1. V3MnO8 (C2), neutral O vacancy (site 1 of 4), 24-atom cell: hybrid DFT (HSE06) (remark: not the ground state) density of states N(E) averaged over approximately EF ± 0.4 eV 0.001 states/eV per atom, total spin magnetic moment of the cell 12 Bohr magnetons, largest local spin magnetic moment μ_spin 4.095 Bohr magnetons
2. As₂CdCu₅S₆Se₂ (No. 1), close dopant pair: DFT (PBEsol) density of states N(E) averaged over approximately EF ± 0.4 eV 0.339 states/eV per atom
3. Pt4SSe5Te2 (P1), neutral Pt vacancy (site 1 of 4), 24-atom cell: rVV10 density of states N(E) averaged over approximately EF ± 0.4 eV 0.394 states/eV per atom
4. calcium nickel silicide Ca₃Ni₄Si₄ (No. 217), neutral Si-on-Ni antisite defect, cell size N_atoms = 33: optB86b-vdW density of states N(E) averaged over approximately EF ± 0.4 eV 0.473 states/eV per atom
5. Ag2Cu (C2/m), Cd substituting for Ag (site 3 of 3), 1 in 24: DFT (PBEsol) density of states N(E) averaged over approximately EF ± 0.4 eV 0.281 states/eV per atom
6. BaMg6Ag2 (P4/mmm), In substituting for Mg (site 2 of 3), 8.33% In: r2SCAN+SOC density of states N(E) averaged over approximately EF ± 0.4 eV 0.463 states/eV per atom
7. BaIrGa2 (P63/mmc): optB88-vdW density of states N(E) averaged over approximately EF ± 0.4 eV 0.697 states/eV per atom
8. Rh3S8 (R-3), Se substituting for S (4-fold site), 1 in 24: MS-B86bl density of states N(E) averaged over approximately EF ± 0.4 eV 0.327 states/eV per atom
9. La-Ru-Zn compound La₅Ru₂Zn (No. 69), Hf-for-La substitution (3-fold site), 1 out of 20: DFT (PBEsol) density of states N(E) averaged over approximately EF ± 0.4 eV 0.969 states/eV per atom
10. Al₃Hf₂NiPt₂Ti (No. 38): DFT (PBEsol) density of states N(E) averaged over approximately EF ± 0.4 eV 0.469 states/eV per atom, polycrystalline shear modulus in the Voigt-Reuss-Hill approximation 74.72 GPa, Hill Young's modulus EH 195.0 GPa, Γ-point frequency of the computational cell's topmost phonon branch 326.7 1/cm, Poisson's ratio νH in the Hill approximation 0.305, longitudinal sound speed in the polycrystalline material 4.977 km/s
11. Ba-Pd-Au-Sn compound Ba₂Pd₄AuSn₃ (No. 115), neutral Sn-site vacancy (4-fold site), cell size N_atoms = 40: r2SCAN+SOC density of states N(E) averaged over approximately EF ± 0.4 eV 0.487 states/eV per atom
12. Sr-Rh-Zn-Sn compound Sr₂Rh₄ZnSn₃ (No. 115), Al-for-Sn substitution (5-fold site), 16.7% Al substitution: OFR2 density of states N(E) averaged over approximately EF ± 0.4 eV 0.459 states/eV per atom
13. Ti-Sn compound Ti₅Sn₄ (No. 193), neutral Sn-site vacancy (9-fold site), cell size N_atoms = 36: DFT (r2SCAN) density of states N(E) averaged over approximately EF ± 0.4 eV 0.854 states/eV per atom
14. Ti10Ga3As3 (P-62m): DFT (LDA) density of states N(E) averaged over approximately EF ± 0.4 eV 0.820 states/eV per atom
15. palladium silicide Pd₂Si (No. 157), Re-for-Si substitution (site 2 of 2), 1 out of 9: optB88-vdW density of states N(E) averaged over approximately EF ± 0.4 eV 0.336 states/eV per atom
16. Y-Zn-Al compound Y₃Zn₉Al₂ (No. 12): hybrid DFT (HSE06) density of states N(E) averaged over approximately EF ± 0.4 eV 0.372 states/eV per atom
17. hafnium titanium carbide Hf₄Ti₄C₅ (No. 160), Mo-for-Ti substitution (3-fold site), 25% Mo substitution: hybrid DFT (HSE06) density of states N(E) averaged over approximately EF ± 0.4 eV 0.237 states/eV per atom
18. zirconium nickel tin antimonide Zr₁₀NiSnSb₄ (No. 5), neutral Zr-site vacancy (15-fold site), cell size N_atoms = 32: hybrid DFT (HSE06) density of states N(E) averaged over approximately EF ± 0.4 eV 0.649 states/eV per atom
19. tantalum titanium niobium germanide TaTiNb₄Ge₄ (No. 83): DFT (PBEsol) density of states N(E) averaged over approximately EF ± 0.4 eV 0.519 states/eV per atom, formation energy referenced to the P4/mbm phases of TiNb₂Ge₂ and TaNb₂Ge₂ -3.045 meV/atom
20. La3PdCu3 (Imm2): r2SCAN+D3(BJ)-ATM density of states N(E) averaged over approximately EF ± 0.4 eV 0.790 states/eV per atom
21. Sc4AsS2 (P21/m), Si substituting for As, 1 in 4: DFT (PBEsol) (remark: doubtful: it relaxed to a cell whose proportions differ from the given one's by over 8%) density of states N(E) averaged over approximately EF ± 0.4 eV 0.594 states/eV per atom
22. YNi4Ga6 (P-6m2), neutral Ni-on-Ga antisite (12-fold site), 33-atom cell: MS-PBEl density of states N(E) averaged over approximately EF ± 0.4 eV 0.427 states/eV per atom
23. VRuMo2O10 (P4), neutral O vacancy (next to 2 Ru), 28-atom cell: DFT (PBEsol) density of states N(E) averaged over approximately EF ± 0.4 eV 0.334 states/eV per atom, DOS spin polarization near EF 35.71 %, total spin magnetic moment of the cell 2.767 Bohr magnetons, largest local spin magnetic moment μ_spin 0.508 Bohr magnetons
24. Ag3Cu7 (R-3m): BEEF-vdW density of states N(E) averaged over approximately EF ± 0.4 eV 0.281 states/eV per atom
25. ordered Sn₀.₄Si₀.₁Ge₀.₅ (No. 8), neutral Si-on-Ge antisite defect (site 3 of 5), cell size N_atoms = 30: hybrid DFT (HSE06) density of states N(E) averaged over approximately EF ± 0.4 eV 0.031 states/eV per atom
26. barium platinum antimonide BaPt₂Sb₂ (No. 12), neutral Sb-site vacancy (4-fold site), cell size N_atoms = 40: DFT (PBEsol) density of states N(E) averaged over approximately EF ± 0.4 eV 0.484 states/eV per atom
27. BaSrPt2Ga2 (P-3m1), Rb substituting for Ba, 1 in 4: r2SCAN+SOC density of states N(E) averaged over approximately EF ± 0.4 eV 0.594 states/eV per atom
28. ordered In₄.₅Ga₀.₅Sn (No. 123), neutral Sn-site vacancy, cell size N_atoms = 24: DFT (PBEsol) density of states N(E) averaged over approximately EF ± 0.4 eV 0.490 states/eV per atom
29. niobium tungsten molybdenum silicide NbWMo₂Si₈ (No. 139), neutral Si-site vacancy (next to 4 Mo, 1 Nb and 5 Si), cell size N_atoms = 24: DFT (PBEsol) density of states N(E) averaged over approximately EF ± 0.4 eV 0.383 states/eV per atom
30. Hf-Cu-Zn compound Hf₅CuZn₄ (No. 123): r2SCAN+SOC density of states N(E) averaged over approximately EF ± 0.4 eV 0.624 states/eV per atom
31. Ba-Mg-Ga compound Ba₂Mg₂Ga (No. 2), Al-for-Ga substitution, 1 out of 6: HISS density of states N(E) averaged over approximately EF ± 0.4 eV 0.528 states/eV per atom
32. BC₂LaY (No. 107), neutral La-site vacancy, cell size N_atoms = 25: optB88-vdW density of states N(E) averaged over approximately EF ± 0.4 eV 0.262 states/eV per atom